Calculated properties

| crystal | space group | case | method | remark | result |
|---|---|---|---|---|---|
| Pa$_{2}$PbO$_{6}$ | P$\bar{3}$m1 | evaluated at temperature T = 300 K | r2SCAN meta-GGA | - | median mean free path of heat-carrying phonons 5.7 nm; median group velocity of heat-carrying phonons 2.2 km s⁻¹; median relaxation time of heat-carrying phonons 3.1 ps |
| Mg$_{7}$Si$_{2}$O$_{14}$H$_{6}$ | P6$_{3}$ | - | r2SCAN meta-GGA | without LO-TO splitting | top zone-centre optical mode 3655 cm-1 |